When zircon-type CrO4Tm is calculated with N12-SX, the theoretical band gap is 1.38 eV. We ran DFT-PBEsol on a (010) slab of sodium gold cobalt oxide (Na2AuCoO4) (space group No. 38) (d_slab = 5.4 Å) (remark: not the ground state) and found that its largest spin moment on one atom is 1.531 μB. We ran DFT-r2SCAN on neutral antisite Mg on the Cu sublattice in magnesium copper oxide (Mg7CuO8) (space group No. 123) (64-atom supercell) and found that its density of states within about 0.4 eV of the Fermi level is 0.147 states/eV per atom. When Ti substituting for Nb (site 3 of 3) in NbSe2 (space group P-6m2) (1 in 12) is calculated with r2SCAN+D3(BJ) (remark: doubtful: the cells may be in different spin or electronic states, so their differences needn't come from the stated change), the net spin moment of the cell is 2.052 μB. When cesium magnesium tribromide(10-10) surface (space group No. 194) (d_slab = 19.6 Å) is calculated with MACE-MPA-0 (machine-learned potential), the surface energy is 0.09 J/m2. We ran HISS+SOC on the (100) surface of Ta4CoSi (space group I422) (6.1 Å film) and found that its work function is 3.43 eV. When a (10-10) slab of Rh-Pt-Zn compound RhPt2Zn (space group No. 166) (d_slab = 7.9 Å) is calculated with DFT-r2SCAN, the density of states within about 0.2 eV of the Fermi level is 0.925 states/eV per atom and the largest spin moment on one atom is 1.147 μB. When strontium manganese nitride (Sr3MnN3) (space group No. 63) is calculated with DFT-r2SCAN, the largest spin moment on one atom is 1.671 μB. When zirconium(IV) sulfide (space group No. 227) is calculated with DFT (LDA) (remark: doubtful: it includes the strain energy of another functional's geometry), the energy of formation is -1.73 eV/atom. In experiments on ZrS2 (P-3m1), the formation enthalpy is -135.3 kcal/mol (298 K). We ran DFT-r2SCAN on platinum bismuth telluride (Pt3Bi4Te2) (space group No. 157) and found that its volume is 27.0 Å³/atom. We ran PBEsol+DMFT on Ru2Al3 (space group I4/mmm) and found that its largest lasting moment of a d shell in the paramagnet is 0.028 μB and its largest instantaneous moment of a d shell is 1.364 μB. When a (11-20) slab of calcium magnesium phosphide (CaMg5P4) (space group No. 164) (d_slab = 6.3 Å) is calculated with PET-MAD-S 1.6+D3(BJ) (machine-learned potential), the surface energy is 1.24 J/m2.